Computed values

* hydroxylated wurtzite ZnO(0001), with 5.6 bridging OH per nm², reaction O-H* + Ga(NMe2)3 → O-Ga(NMe2)2* + HNMe2 (first ligand exchange), 1.08 nm² cell: rev-vdW-DF2//r²SCAN+rVV10 (remark: not checked against measurements; a more strongly bound state lies off this path; the polar slab has an unscreened field) adsorption energy before reaction (negative if bound) -2.25 eV
* Si(110), with one H on each top Si atom, etch step (*Si)(*SiH)2Si• + Cl2(g) → (*Si)(*SiH)2SiCl + Cl(g) (the dangling bond taking Cl from Cl2), 1.25 nm² cell: RPBE//r²SCAN+rVV10 (remark: not checked against measurements; without the halogen atom's spin-orbit coupling) reactant adsorption energy (negative if bound) 0.14 eV
* hydrogen-passivated Si0.5Ge0.5(100)-2×1 surface with a single H bonded to every dimer atom, etch step (*Ge)2(*GeH)Si(OH) + H2O(g) → (*Ge)2Si(OH)2 + *GeH2 (H2O breaking the Si-Ge dimer bond), at the Si that starts bonded to O at 1.66, Ge at 2.39, Ge at 2.39 and Ge at 2.46 Å, whose 2.46 Å bond breaks, 1.22 nm² cell: r²SCAN+rVV10 (remark: not checked against measurements; one random arrangement of the alloy) reactant adsorption energy (negative if bound) -0.53 eV
* hydroxylated monoclinic HfO2(-111), with 2.3 terminal OH and 2.3 bridging OH per nm², reaction O-H* + SiI4 → O-SiI3* + HI (first ligand exchange), 1.31 nm² cell: r²SCAN+rVV10 (remark: not checked against measurements; includes a rearrangement of the surface; the reference surface relaxed to a lower form; the surface rearranged as it relaxed) reactant adsorption energy (negative if bound) -1.31 eV
* otherwise H-covered 4H-SiC(0001) with bilayer steps, reaction SiF4(g) → SiF3* + F* (dissociative adsorption; SiF3 goes to the C atom and F to the Si atom) at an atom of a step's edge and the lower terrace's nearest (bare C and bare Si), 2.62 nm² cell: HSE06-D3(BJ)//r²SCAN+rVV10 (remark: not checked against measurements) adsorption energy before reaction (negative if bound) -0.29 eV, reaction energy ΔE, separated reactants → product -3.48 eV
* adsorbate-free Al(111), reaction B2H6 → H* + B2H5* (dissociative adsorption), 1.10 nm² cell: r²SCAN+rVV10 (remark: not checked against measurements) adsorption energy before reaction (negative if bound) -0.20 eV, reaction energy ΔE, separated reactants → product 0.59 eV
* amorphous Si3N4 with NH2 and NH surface densities of 4.3 and 4.3 nm⁻², etch step (*N)2Si(OH)2 + H2O(g) → (*N)Si(OH)3 + *NH (H2O breaking the Si-N back bond, with a neighbouring group of the surface as the proton's relay; once the site has reacted with 1 H2O), at the Si that starts bonded to O at 1.65, O at 1.66, N at 1.74 and N at 1.74 Å, whose 1.74 Å bond breaks, 1.16 nm² cell: rev-vdW-DF2//r²SCAN+rVV10 (remark: not checked against measurements; one patch of a glass that a learned potential made; one site of one small amorphous model; the surface is metastable, as it has a lower form) reactant adsorption energy (negative if bound) -0.69 eV, product energy relative to the separated reactants at the best site found -1.32 eV
* bare tetragonal SrTiO3(001), TiO2-ended, etch step PF3(g) → F (on 1 Ti) + PF2 (on 1 O and 1 Ti) (PF3 breaking its P-F bond), 1.21 nm² cell: RPBE//r²SCAN+rVV10 (remark: not checked against measurements) adsorption energy before reaction (negative if bound) 0.28 eV, ΔE_rxn (separated reactants → product) -1.06 eV
* β-phase Ga2O3(010) surface after hydroxylation, with areal densities of 5.8 nm⁻² for terminal OH and 5.8 nm⁻² for bridging OH, reaction O-H* + Ga(iPr)3 → O-Ga(iPr)2* + C3H8 (first ligand exchange), 1.37 nm² cell: rev-vdW-DF2//r²SCAN+rVV10 (remark: not checked against measurements) adsorption energy before reaction (negative if bound) -1.15 eV, energy change on going from the separated reactants to the separated products -1.88 eV, best-site reaction energy including product desorption, from separated reactants to separated products (best of the sites found) -2.10 eV, reaction energy to the adsorbed product state, referenced to the separated reactants, before desorption -2.11 eV, product desorption energy 0.23 eV
* α-cristobalite SiO2(101) at a surface fluorine density of 4.9 nm⁻², ligand transfer F* + HBr → Br* + HF, which hands Br to a top Si atom (originally bonded to 3 O and 1 F), 1.63 nm² cell: RPBE//r²SCAN+rVV10 (remark: not checked against measurements) adsorption energy before reaction (negative if bound) 0.10 eV, energy change of reaction, separated reactants to products after desorption 0.60 eV, reaction energy to the adsorbed products, referenced to the separated reactants, excluding desorption 0.68 eV, E_des of the gaseous product -0.07 eV
* five-coordinate site of α-AlF3(01-12), ligand transfer F* + AlCl(CH3)2 → Cl* + AlF(CH3)2, which hands Cl to a top Al atom (originally bonded to 5 F; already with 2 Cl in place of as many F), 1.92 nm² cell: rev-vdW-DF2//r²SCAN+rVV10 (remark: not checked against measurements) adsorption energy before reaction (negative if bound) -1.92 eV
* CoCl2(10-14) with one added CoCl2 unit, ligand transfer Cl* + H(Me2amd) → Me2amd* + HCl (Me2amd = N,N'-dimethylacetamidinate), which hands Me2amd to the added Co atom (originally bonded to 4 Cl), 1.49 nm² cell: RPBE//r²SCAN+rVV10 (remark: not checked against measurements) adsorption energy before reaction (negative if bound) -0.90 eV, energy change of reaction, separated reactants to products after desorption 0.27 eV, reaction energy to the adsorbed products, referenced to the separated reactants, excluding desorption 0.34 eV, E_des of the gaseous product -0.06 eV